First-principles data

α-alumina, C–Cu defect pair (C$_{O}$–Cu$_{i}$), charge +1, spin 1, about C1 symmetry, nucleus: Al with 5 O at 1.83 to 2.03 Å and 1 C at 2.11 Å, 2.11 Å from the atom with the most spin
functional: PBEsol on HSE06 geometries
remark: the isotropic part lacks core polarization
a$_{iso}$(²⁷Al): 44.2 MHz
axial part b of the aluminum-27 hyperfine interaction (A∥ = A$_{iso}$ + 2b): 5.18 MHz

wurtzite aluminum nitride [P6$_{3}$mc], N-site Sb (SbN), charge +1, spin 1/2, about C3v symmetry, nucleus: Al with 4 N at 1.88 to 1.89 Å, 4.56 Å from the atom with the most spin, mean of 6 alike
functional: PBEsol on HSE06 geometries
remark: the isotropic part lacks core polarization
a$_{iso}$(²⁷Al): 0.92 MHz
axial part b of the aluminum-27 hyperfine interaction (A∥ = A$_{iso}$ + 2b): 0.40 MHz